DFT results

Within DFT-r2SCAN, Ca₂Au₃AlGe₄ [P4̄m2] is found to have an average partial charge on calcium by Bader partitioning of 1.45 e, an average partial charge on gold by Bader partitioning of -1.02 e, an average partial charge on aluminum by Bader partitioning of 1.64 e and an average partial charge on germanium by Bader partitioning of -0.37 e.

Within DFT-r2SCAN, SrMg₅Zn₃ [Cmcm] is found to have an average partial charge on strontium by Bader partitioning of 1.41 e, an average partial charge on magnesium by Bader partitioning of 1.30 e and an average partial charge on zinc by Bader partitioning of -2.64 e.

Within DFT-r2SCAN, NiCu [I4₁/amd] is found to have an average partial charge on nickel by Bader partitioning of -0.02 e and an average partial charge on copper by Bader partitioning of 0.02 e.

Within DFT-r2SCAN, ZnGeO3 [Pmma] is found to have an average partial charge on zinc by Bader partitioning of 1.40 e, an average partial charge on germanium by Bader partitioning of 2.46 e and an average partial charge on oxygen by Bader partitioning of -1.28 e.

Within DFT-r2SCAN, Li₂In₅ [P4/mbm] is found to have an average partial charge on lithium by Bader partitioning of 0.86 e and an average partial charge on indium by Bader partitioning of -0.35 e.

Rb₃Na₂I₃Cl₂ [I4/mmm] was studied in r2SCAN+rVV10, where its average partial charge on rubidium by Bader partitioning equals 0.83 e, its average partial charge on sodium by Bader partitioning equals 0.88 e, its average partial charge on iodine by Bader partitioning equals -0.83 e and its average partial charge on chlorine by Bader partitioning equals -0.88 e.

Within r2SCAN+rVV10, C₁₈H₂₄MgN₂O₁₀ [P1̄] is found to have an average partial charge on nitrogen by Bader partitioning of -1.36 e, an average partial charge on hydrogen by Bader partitioning of 0.30 e, an average partial charge on magnesium by Bader partitioning of 1.77 e, an average partial charge on carbon by Bader partitioning of 0.38 e and an average partial charge on oxygen by Bader partitioning of -1.30 e.

Within DFT-r2SCAN, LaMg2Pd9 [P4/mmm] is found to have an average partial charge on lanthanum by Bader partitioning of 1.47 e, an average partial charge on magnesium by Bader partitioning of 1.62 e and an average partial charge on palladium by Bader partitioning of -0.52 e.

BeP [C2/m] was studied in DFT-r2SCAN, where its average partial charge on beryllium by Bader partitioning equals 1.61 e and its average partial charge on phosphorus by Bader partitioning equals -1.61 e.

Lu₂Nb₂O₇ [Fd3̄m] was studied in DFT-r2SCAN, where its average partial charge on lutetium by Bader partitioning equals 2.25 e, its average partial charge on niobium by Bader partitioning equals 2.51 e and its average partial charge on oxygen by Bader partitioning equals -1.36 e.

Within DFT-r2SCAN, MgCo₂Ga₃ [Cmcm] is found to have an average partial charge on magnesium by Bader partitioning of 1.51 e, an average partial charge on cobalt by Bader partitioning of -0.83 e and an average partial charge on gallium by Bader partitioning of 0.05 e.

Within r2SCAN+U, CuIrF₆ [P1̄] is found to have an average partial charge on copper by Bader partitioning of 1.48 e, an average partial charge on iridium by Bader partitioning of 2.22 e and an average partial charge on fluorine by Bader partitioning of -0.62 e.

Cu₂Ag₃Au₈ [P2/m] was studied in DFT-r2SCAN, where its average partial charge on copper by Bader partitioning equals 0.35 e, its average partial charge on silver by Bader partitioning equals 0.24 e and its average partial charge on gold by Bader partitioning equals -0.18 e.

TbCrB₄ [Pbam] was studied in DFT-r2SCAN, where its average partial charge on terbium by Bader partitioning equals 1.64 e, its average partial charge on chromium by Bader partitioning equals 0.90 e and its average partial charge on boron by Bader partitioning equals -0.64 e.

C20H34N4O18U2 [P-1] was studied in r2SCAN+rVV10, where its average partial charge on nitrogen by Bader partitioning equals -1.08 e, its average partial charge on hydrogen by Bader partitioning equals 0.15 e, its average partial charge on uranium by Bader partitioning equals 3.10 e, its average partial charge on carbon by Bader partitioning equals 0.70 e and its average partial charge on oxygen by Bader partitioning equals -1.18 e.

Within r2SCAN+U, Cr2Ti6O15 [P-1] is found to have an average partial charge on chromium by Bader partitioning of 1.88 e, an average partial charge on titanium by Bader partitioning of 2.41 e and an average partial charge on oxygen by Bader partitioning of -1.22 e.

LaCu₄P₃ [P4/mmm] was studied in DFT-r2SCAN, where its average partial charge on lanthanum by Bader partitioning equals 1.63 e, its average partial charge on copper by Bader partitioning equals 0.28 e and its average partial charge on phosphorus by Bader partitioning equals -0.91 e.

Within DFT-r2SCAN, Ni₃Cu₄Zn [C2/m] is found to have an average partial charge on nickel by Bader partitioning of -0.10 e, an average partial charge on copper by Bader partitioning of 0.01 e and an average partial charge on zinc by Bader partitioning of 0.27 e.

Within DFT-r2SCAN, MgCoNi [Imma] is found to have an average partial charge on magnesium by Bader partitioning of 1.58 e, an average partial charge on cobalt by Bader partitioning of -0.62 e and an average partial charge on nickel by Bader partitioning of -0.96 e.

Na₂BeGeO₄ [P2₁/c] was studied in DFT-r2SCAN, where its average partial charge on sodium by Bader partitioning equals 0.87 e, its average partial charge on beryllium by Bader partitioning equals 1.76 e, its average partial charge on germanium by Bader partitioning equals 2.43 e and its average partial charge on oxygen by Bader partitioning equals -1.48 e.

Pb₃P₄O₁₃ [P1̄] was studied in DFT-r2SCAN, where its average partial charge on lead by Bader partitioning equals 1.57 e, its average partial charge on phosphorus by Bader partitioning equals 3.86 e and its average partial charge on oxygen by Bader partitioning equals -1.55 e.

C₁₁H₂₃FeN₂SSi₂ [P1̄] was studied in r2SCAN+rVV10, where its average partial charge on nitrogen by Bader partitioning equals -1.74 e, its average partial charge on hydrogen by Bader partitioning equals 0.03 e, its average partial charge on iron by Bader partitioning equals 1.33 e, its average partial charge on silicon by Bader partitioning equals 3.00 e, its average partial charge on carbon by Bader partitioning equals -0.33 e and its average partial charge on sulfur by Bader partitioning equals -0.86 e.

YPd₂Al₄ [Pnma] was studied in DFT-r2SCAN, where its average partial charge on yttrium by Bader partitioning equals 1.56 e, its average partial charge on palladium by Bader partitioning equals -3.17 e and its average partial charge on aluminum by Bader partitioning equals 1.20 e.

Within r2SCAN+rVV10, Ca2LaYTe4 [P2/m] is found to have an average partial charge on calcium by Bader partitioning of 1.42 e, an average partial charge on lanthanum by Bader partitioning of 1.52 e, an average partial charge on yttrium by Bader partitioning of 1.70 e and an average partial charge on tellurium by Bader partitioning of -1.52 e.

Within r2SCAN+rVV10, C3H5AgOS2 [P21/c] is found to have an average partial charge on silver by Bader partitioning of 0.45 e, an average partial charge on hydrogen by Bader partitioning of 0.04 e, an average partial charge on carbon by Bader partitioning of 0.19 e, an average partial charge on oxygen by Bader partitioning of -1.13 e and an average partial charge on sulfur by Bader partitioning of -0.04 e.

Sc4Ga3 [R-3] was studied in DFT-r2SCAN, where its average partial charge on scandium by Bader partitioning equals 1.32 e and its average partial charge on gallium by Bader partitioning equals -1.76 e.

Within DFT-r2SCAN, Li₂AgPS₄ [Pmn2₁] is found to have an average partial charge on lithium by Bader partitioning of 0.89 e, an average partial charge on silver by Bader partitioning of 0.45 e, an average partial charge on phosphorus by Bader partitioning of 1.58 e and an average partial charge on sulfur by Bader partitioning of -0.95 e.

SrPtBi₂ [Cmcm] was studied in r2SCAN+rVV10, where its average partial charge on strontium by Bader partitioning equals 1.44 e, its average partial charge on platinum by Bader partitioning equals -1.09 e and its average partial charge on bismuth by Bader partitioning equals -0.17 e.

Within r2SCAN+rVV10, Rb₈HBr₃Cl₄ [R3̄m] is found to have an average partial charge on rubidium by Bader partitioning of 0.84 e, an average partial charge on hydrogen by Bader partitioning of -0.79 e, an average partial charge on bromine by Bader partitioning of -0.83 e and an average partial charge on chlorine by Bader partitioning of -0.86 e.

Within DFT-r2SCAN, Ir₂Ge₅ [C2/c] is found to have an average partial charge on iridium by Bader partitioning of -0.96 e and an average partial charge on germanium by Bader partitioning of 0.38 e.

Within r2SCAN+U, Sc₂Ti₄O₉ [Cc] is found to have an average partial charge on scandium by Bader partitioning of 2.08 e, an average partial charge on titanium by Bader partitioning of 2.05 e and an average partial charge on oxygen by Bader partitioning of -1.37 e.

CsZnUSe₃ [Cmcm] was studied in r2SCAN+rVV10, where its average partial charge on cesium by Bader partitioning equals 0.81 e, its average partial charge on zinc by Bader partitioning equals 0.72 e, its average partial charge on uranium by Bader partitioning equals 1.82 e and its average partial charge on selenium by Bader partitioning equals -1.12 e.